DFT results

compound & symmetry & system & theory & remark & total spin magnetic moment of the cell [Bohr magnetons] & largest single-site spin moment (m_max) [Bohr magnetons] \\
\hline
GeSi2O6 & C2, #5 & Al-for-Ge substitution (Al(Ge)), 1 of 4 replaced & GGA-PBEsol & - & 1 & 0.109 \\
GeSb2Se4 & - & As-for-Se substitution (As(Se)) (next to 3 Sb) in a sheet, in-plane strain ε_xx = ε_yy = +2.4%, 25% As & PBE+D2 & doubtful & 0.001 & 0.000 \\
Sn3N4 & I4_1/amd, #141 & Sb-for-Sn substitution (Sb(Sn)) (4-fold site), 1 of 12 replaced & r²SCAN & doubtful & 0.222 & 0.039 \\
BiFeO2S & P4mm & neutral Bi-on-Fe antisite, 30-atom cell & LDA & - & 5 & 3.808 \\